Computed values

We ran B2GP-PLYP-D3(BJ)//ωB97X-D3(BJ) on the gas-phase DEA reaction MgHCl + e⁻ → MgCl + H⁻ (remark: not checked against measurements) and found that its 0 K thermochemical limit for the reaction is 2.31 eV. We ran DFT-LDA on Gd,Ce-codoped polar orthorhombic (Pca2_1) ZrO2 with Gd on 6.25% and Ce on 3.12% of the cation sites and compensating vacancies on 1.56% of the O sites (σ = 0, single SQS configuration, Zr29Gd2CeO63) (remark: not checked against measurements) and found that its polycrystalline bulk modulus in the Hill approximation is 220 GPa and its Hill average of the shear modulus, μH is 97 GPa. When gaseous Zr(OMe)⁺ (triplet, cation of: methoxozirconium) is calculated with r2SCAN-D4//ωB97X-D3(BJ) (remark: the singlet is spin-contaminated, so the true gap is probably about twice this), the ΔE(triplet → singlet) excluding zero-point energy is 0.21 eV. We ran DFT (r2SCAN) on a Mg dopant on a Hf site (Mg_Hf) in m-hafnium oxide (overall spin moment 0 μB when the defect charge is 0, 1 μB when it is -1) (remark: one charge is never the lowest (negative U); one vibration describes it poorly; the host also self-traps holes; from an extrapolated curve; such barriers missed their lab check, and real ones can be far lower) and found that its classical thermal barrier for hole capture from the 1D configuration-coordinate model, starting charge state -1 is 0.61 eV. When a C atom (bonded to 3 H and C; one of 3 alike) of intact adsorbed (2,4-dimethylpentadienyl)(ethylcyclopentadienyl)ruthenium on clean Mo(110) surface (at a coverage of 0.89/nm²) is calculated with PBEsol ΔSCF on r2SCAN+rVV10 geometries (remark: its lab check passed, but had no case like this; partly dissociated, with a bond stretched by over 18%; the hole is probably overscreened in this small cell; a charge-transfer final state, so the main line may lie higher), the C 1s core-level binding energy relative to EF (calibrated against one experimental peak) is 285.85 eV. When a Ga atom (neighbours O at 1.89, 1.93, 1.96, 1.96 and 2.00 Å; nearest metal Ga at 2.89 Å; 5.22 Å from the defect) at an O vacancy holding two H (charge +1; as one H on metal and a hydroxyl; the missing O was bonded to 3 Ga; nearest metals Ga at 2.0 Å, Ga at 2.2 Å, Ga at 2.6 Å, Ga at 2.7 Å and Ga at 2.9 Å) in Ga2O3 in the amorphous phase is calculated with LAK on r2SCAN geometries (remark: a learned potential made the glass; this form is never the stable one in HSE06), the l = 0 component of the spin population in the atom's PAW augmentation sphere is 0.004 electrons, the np↑ − np↓ within the atomic PAW sphere is 0.005 electrons and the d-orbital spin population in the atom's PAW sphere is 0.002 electrons. We ran r2SCAN+rVV10 on an O atom (in C4H10AlO; bonded to C and Al; accepting 3 H bonds from N) of the adsorbed product of the step N-H* + AlMe2(OiPr) → N-AlMe(OiPr)* + CH4 on β-Si3N4(0001) surface with 6.0 NH2 and 6.0 NH groups per nm² (at a coverage of 0.67/nm²) (remark: the product may have lower forms) and found that its O–C bond length is 1.43 Å, its O–Al bond length is 1.80 Å, its shortest H-bond length H···A (accepted from N) is 1.89 Å and its vertical distance above the highest heavy atom of the adsorbate-free surface is 0.7 Å. We ran PBE0-D3(BJ)/SMD//B3LYP-D4 on aqueous-phase OH⁻-induced scission of the silicon–nitrogen bond in SiH3-NHSiH3 (a cluster representing hydrogen-rich nitride or polysilazane) (with 3 extra explicit water molecules and 1 M etchant, via an associative route) (remark: this method missed its lab check; the change with temperature is unreliable; ωB97M-V's Si-N barriers are far below those from measured etch rates) and found that its log10 of the pseudo-first-order Eyring rate constant per bond in s⁻¹ at 80 °C and 1 mol/L etchant is 4.7. When an adsorbed Mn monomer on clean W2N(001) in the tetragonal β-Mo2N-type phase is calculated with rev-vdW-DF2 (remark: the same calculation in r2SCAN+rVV10 missed its lab check on barriers; the adatom is metastable, as it's lower once it enters or rearranges the surface; the surface is metastable, as it has a lower form), the lowest hopping diffusion barrier is 0.671 eV. When an ordered monolayer of the phosphonic acid C6H7O3P (R-PO(OH)2 → RPO3* + H2, R = phenyl) on bare TiN(100) surface (coverage 4.48 molecules nm⁻², 2 per surface cell) is calculated with r2SCAN+rVV10 on rev-vdW-DF2 geometries (remark: not checked against measurements), the energy of reaction per attached molecule starting from the unfunctionalised substrate and the gas (negative if downhill) is -3.36 eV and the work function of the surface without the monolayer is 2.78 eV. When an Al atom (bonded to 3 C, and to O of the surface) of intact adsorbed AlMe3 on low-cristobalite SiO2 (101) facet terminated by single silanols at 4.9/nm² (at a coverage of 0.61/nm²) is calculated with r2SCAN ΔSCF on r2SCAN+rVV10 geometries (remark: not checked against measurements), the Al 2p3/2 chemical shift referenced to Al bonded to 3 C in trimethylaluminum (TMA) vapor is -1.32 eV, the initial-state part of the Al 2p3/2 shift (relative to Al bonded to 3 C in gaseous AlMe3) is -0.47 eV and the final-state (screening) part of the Al 2p3/2 shift (relative to Al bonded to 3 C in gaseous AlMe3) is -0.85 eV. When oxygen vacancy near the a-HfO2/a-In3GaZn2O8 interface (6.3 Å into the amorphous In3GaZn2O8 from interface 2, total charge +2, reaction: H in the O vacancy + H on a nearby anion → the vacancy + H2) is calculated with HSE06 + transition-state theory with a kT/h prefactor (remark: one path at one site in one model; an end point may not be fully relaxed; not checked against measurements), the lg(kf/s⁻¹), ZPE-corrected, at 125 °C is -4.6 and the lg(kf/s⁻¹), ZPE-corrected, at 400 °C is 2.8. We ran DFT (r2SCAN) on a W vacancy (V_W) in tungsten [Im-3m] (larger supercell with 250 lattice sites) (remark: this method missed its lab check on diffusion in compounds, but not in pure metals) and found that its formation energy E_f is 3.58 eV. When the reaction CH3* + H* → CH4(g) (recombinative desorption) at two neighbouring rebonded atoms at a step's foot (Ge-CH3 and Ge-H) on otherwise Cl-terminated Si(001)-(2×1) with rebonded SB steps (periodic surface cell, 4.73 nm²) is calculated with rev-vdW-DF2//r2SCAN+rVV10 (remark: r2SCAN+rVV10 missed its lab check on barriers; a state with two lone dangling bonds may have a lower, spin-polarized form), the activation energy is 2.17 eV and the reverse barrier from the adsorbed products is 1.23 eV. We ran DD-PBE0 on HSE06 geometries on an O monovacancy (V_O) in hafnon (hafnium silicate) (charge -1, spin 1/2, about Cs symmetry, nucleus: Si with 3 O at 1.69 Å, 2.91 Å from the atom with the most spin) (remark: this charge is never the stable one; the isotropic part lacks core polarization) and found that its isotropic ²⁹Si hyperfine parameter A_iso is -1.69 MHz and its ²⁹Si anisotropic hyperfine parameter b (with A∥ = a + 2b) is -7.64 MHz. When the removal of CO from gaseous TaF5(CO) to leave TaF5 is calculated with r2SCAN-D4//ωB97X-D3(BJ) (remark: not checked against measurements), the BDE(0 K) is 0.41 eV. When H–N bond scission of NH* to H* + N* over the Ni/Si termination of NiSi(111) is calculated with rev-vdW-DF2, the dTS(N-H), breaking bond is 1.56 Å, the modulus of the imaginary harmonic frequency of the transition structure on a rigid slab is 1349 1/cm, the net charge on the adsorbate at the saddle point (Bader partitioning) is -1.99 e and the ZPVE correction to the forward barrier height is -0.17 eV. When [MoO3(C6H4O2)]2- (solvent: water) (distorted trigonal bipyramidal, singlet, ligand bound by 2 phenolic O; ligand, in any protonation state: catecholate) is calculated with B3LYP-D4/C-PCM with no outer waters, the maximum harmonic vibrational wavenumber is 3190 1/cm. When Gd/Ta co-doped tetragonal ZrO2 (P42/nmc) with 12.5% Gd and 12.5% Ta on the cation sites (σ = 0, single SQS configuration, Zr24Gd4Ta4O64) is calculated with r2SCAN+rVV10, the effective coordination number of Gd is 7.8, the average first-shell bond length of Gd is 2.345 Å, the effective coordination number of Zr is 6.7, the average first-shell bond length of Zr is 2.157 Å, the effective coordination number of Ta is 4.8 and the average first-shell bond length of Ta is 1.946 Å. We ran a collision-limit estimate on CCSD(T)//PBE0-D3(BJ) on the gas-phase reaction AlCpMe2 → AlMe2 + Cp (remark: not checked against measurements) and found that its maximum possible log10 k∞ at 200 °C, k∞ in s⁻¹ is -17.3, its maximum possible log10 k∞ at 300 °C, k∞ in s⁻¹ is -10.9 and its maximum possible log10 k∞ at 400 °C, k∞ in s⁻¹ is -6.4. We ran LC-ωPBE-D3(BJ)/SMD//B3LYP-D4 on Ge–O bond cleavage in Ge(OH)2F-OSiH3, a cluster model of oxidized SiGe, via acidic hydrolysis with H3O⁺ in aqueous solution (with 3 extra explicit water molecules and 1 M etchant, via an associative route) (remark: this method missed its lab check; the change with temperature is unreliable; probably too high, as the hydronium must stay beside the bond) and found that its log10 of the pseudo-first-order Eyring rate constant per bond in s⁻¹ at 80 °C and 1 mol/L etchant is 2.6 and its log10 of the pseudo-first-order Eyring rate constant per bond in s⁻¹ at 160 °C and 1 mol/L etchant is 2.5. When Rh8Zn5B4 [Cmmm] (DFT-r2SCAN optimised structure, c0 < a0 < b0) is calculated with hybrid DFT (HSE06), the specific Sharvin conductance, (111) plane is 0.534 ×10¹⁵ S/m². We ran r2SCAN-D4/SMD//B3LYP-D4 with no outer waters on the aqueous conversion of [Fe(C2H4NO2)(H2O)4]²⁺ (octahedral, sextet, ligand bound by 1 O on N and 1 carbonyl O, protonated at amide N) to [Fe(C2H4NO2)(H2O)5]²⁺ (pentagonal bipyramidal, sextet, ligand bound by 1 O on N and 1 carbonyl O, protonated at amide N) (balanced by liquid water; ligand, in any protonation state: acetohydroxamate) (remark: not checked against measurements) and found that its standard Gibbs energy change at 25 °C is 16.1 kJ mol⁻¹. When a Ge–N defect pair (Ge_In–N_O) in bixbyite indium oxide [Ia-3] (charge 0, C1 symmetry, local vibrational mode: the only one) is calculated with DFT (r2SCAN) (remark: its lab check passed, but had no case like this), the vibrational frequency in the harmonic approximation is 707 1/cm and the harmonic LVM frequency (defect nitrogen as ¹⁵N instead of ¹⁴N) is 688 1/cm. We ran r2SCAN+rVV10 on regular Ga-O bond near the a-Al2O3/a-InGaZn4O7 interface (0.3 Å into the amorphous InGaZn4O7 from interface 1, total charge 0, reaction: Ga-O + H2 → Ga-H + H-O) (remark: one path at one site in one model; an end point may not be fully relaxed; the products have a lower arrangement; not checked against measurements) and found that its final-state energy relative to the isolated neutral site and gas-phase H2 is 1.67 eV. We ran r2SCAN+rVV10 on an inhibitor layer of benzotriazole (bound by benzotriazole → C6H4N3* + ½ H2) on clean Cu(111) surface (A = 1.48 nm², θ = 0.7 molecules nm⁻²) and found that its average N-Cu bond length to the surface is 2.04 Å, its Bader charge of the largest adsorbed moiety of a molecule, averaged over the molecules is -0.61 e and its supercell dipole moment change from the uninhibited surface, positive when the positive end points to the vacuum is 0.38 e Å. We ran scalar-relativistic CCSD(T) on an isolated pair of neutral Be and Ge atoms (lowest electronic state found, head-on collision, by centre-of-mass energy) (remark: not checked against measurements) and found that its distance of closest approach at 1 eV is 1.656 Å, its distance of closest approach at 3 eV is 1.523 Å, its distance of closest approach at 10 eV is 1.275 Å, its distance of closest approach at 30 eV is 0.979 Å, its distance of closest approach at 100 eV is 0.699 Å and its distance of closest approach at 300 eV is 0.4991 Å. We ran DFT (r2SCAN) on Na_Ta substitutional defect in amorphous TaN (average over sites) (remark: not checked against measurements; a learned potential made the glass; only 1 site gave a value; sites were chosen for an easy hop of the host's atom) and found that its binding energy to a neighboring Ta vacancy (positive = attractive) is -0.15 eV, its Em (hop into adjacent Ta vacancy) is 0.13 eV and its vacancy-hop activation energy relative to Ta self-diffusion (migration barrier difference minus binding energy) is -0.93 eV. We ran r2SCAN+rVV10 on ZrO2:Sr (3.12 cat%) in the monoclinic P21/c phase with compensating V_O on 1.56% of sites (epitaxially strained to the (111) plane of the polar phase at +2% biaxial strain, in its own lowest-energy orientation, single Zr31SrO63 SQS) and found that its theoretical density is 5.953 g/cm^3 and its effective polar phonon frequency is 334 1/cm. When the reaction W(CO)6(g) + 4 SiH3Cl(g) → WSi2(s) + 2 SiCl2(g) + 6 CO(g) + 6 H2(g) is calculated with RPBE//rev-vdW-DF2 (remark: this method missed its lab check, putting depositions too far uphill), the electronic energy of reaction is 6.05 eV, the reaction free energy ΔG(T = 200 °C, pi = 1 bar for each gas) is -0.12 eV, the reaction free energy ΔG(T = 300 °C, pi = 1 bar for each gas) is -1.27 eV and the reaction free energy ΔG(T = 400 °C, pi = 1 bar for each gas) is -2.42 eV. When the Sn–vacancy pair (Sn_Si–V_Si) in silicon-I (charge -1, spin 1/2, about C2h symmetry, nucleus: Si with 3 Si at 2.34 to 2.40 Å and 1 Sn at 2.81 Å, 3.8 Å from the atom with the most spin, mean of 2 alike) is calculated with hybrid DFT (HSE06) (remark: sensitive to the k-mesh), the net spin within the atom's Voronoi cell is -0.044 electrons, the local s-channel spin population (PAW-sphere projection) is -0.007 electrons, the Np↑ − Np↓ in the atom's PAW sphere is -0.015 electrons and the d-orbital spin population in the atom's PAW sphere is 0.001 electrons. We ran optB88-vdW//rev-vdW-DF2 on dissociation of adsorbed CH3 into CH2* and H* on Si-terminated NbSi2(10-12) (remark: not checked against measurements) and found that its ΔE_rxn (species adsorbed separately) is 0.11 eV.